DFT results

germanium at the coincidence-lattice interface of molybdenum (110) with the nitrogen-terminated (111) face of TiN, one solute atom per 0.98 nm², with TiN strained 0.2% and -2.7% to fit a 14:13 surface-cell match at 0.8° rotation / DFT (r2SCAN) (remark: this method missed its lab check; an idealized interface, with no sites tried inside the TiN; the fracture surfaces are metastable) / Rice-Wang change in the work of separation per solute atom (negative if embrittling) (solute on the Mo fracture surface): -1.84 eV / change in the work of separation per area (solute on the Mo fracture surface): -0.30 J/m²
amorphous InGaZnO4 with 6.9 OH/nm², band of the O-H stretch of hydrogen-bonded OH bonded to Al and In (one mode per cell) at the reacting site before the step O-AlCl2* + H2O → O-AlCl(OH)* + HCl (earlier: AlCl3 monomer binds at O-H and loses Cl as HCl), lateral cell size 1.2 nm² / DFT (PBEsol) (remark: one small patch, and a learned potential made the glass) / mean length of the stretching bonds: 1.031 Å